DFT results

CoRhSi4 (P4/mmm) by MS-B86bl (remark: doubtful: the cell and its end members may not have kept one structure) -> mixing energy relative to CoSi2 and RhSi2 in the Fm-3m structure -4.717 meV per atom